1. Cu₂Mn₂O₇ in Fdd2: r2SCAN+U magnetization M 0.18 μB per atom
2. C₁₂H₁₂CuN₂O₆S in C2/c: r2SCAN+rVV10 magnetization M 0.03 μB per atom
3. EuNi₂SiP in I4mm: r2SCAN meta-GGA magnetization M 0.00 μB per atom
4. NaBa₃Tc₂O₉ in P3̄m1: r2SCAN meta-GGA magnetization M 0.00 μB per atom
5. W₃CrB₂ in Fmm2: r2SCAN meta-GGA magnetization M 0.27 μB per atom
6. LuCu₂O₄ in C2/c: r2SCAN meta-GGA magnetization M 0.00 μB per atom
7. K₂Li₂PaTe₄ in C2/m: r2SCAN+rVV10 magnetization M 0.00 μB per atom
8. U₃Np₂P₂ in C2/m: r2SCAN meta-GGA magnetization M 0.00 μB per atom
9. RbHgPuS₃ in Cmcm: r2SCAN+rVV10 magnetization M 0.83 μB per atom
10. LaMn₃Ge₂ in P6₃/mmc: r2SCAN meta-GGA magnetization M 0.52 μB per atom
11. NiPd₄Se₈ in R3̄m: r2SCAN meta-GGA magnetization M 0.03 μB per atom
12. Ti₂PtCu in P2₁/m: r2SCAN meta-GGA magnetization M 0.00 μB per atom
13. Li4CuCo5O12 in C2: r2SCAN+U magnetization M 0.00 μB per atom
14. PuPd₅ in Cmmm: r2SCAN meta-GGA magnetization M 0.71 μB per atom
15. FeIr in R3̄m: r2SCAN meta-GGA magnetization M 0.00 μB per atom
16. Ti8CoAl2 in Immm: r2SCAN meta-GGA magnetization M 0.00 μB per atom
17. Zr₂Co₂Si in Cmmm: r2SCAN meta-GGA magnetization M 0.00 μB per atom
18. Fe₃V(PO₄)₆ in R3: r2SCAN+U magnetization M 0.26 μB per atom
19. Na₃USe₄ in Cmmm: r2SCAN+rVV10 magnetization M 0.00 μB per atom
20. VGaSn in Pnma: r2SCAN meta-GGA magnetization M 0.00 μB per atom
21. LaFeIn2 in Cmcm: r2SCAN meta-GGA magnetization M 0.00 μB per atom
22. Li₃CuFe₂O₆ in C2/m: r2SCAN+U magnetization M 0.00 μB per atom
23. La₄CeTh₃N₈ in R3̄m: r2SCAN meta-GGA magnetization M 0.00 μB per atom
24. TiWMoCr in F4̄3m: r2SCAN meta-GGA magnetization M 0.00 μB per atom